Simulation summary

1. CuO (space group P4_2/mmc): MS-B86bl density of states within about 0.4 eV of the Fermi level 0.559 states/eV per atom
2. La8Ge3AsTe4 (space group R-3m), substitutional chlorine on the tellurium site (Cl_Te) (site 2 of 2), substitution level 1/8: HSE06 density of states within about 0.4 eV of the Fermi level 0.239 states/eV per atom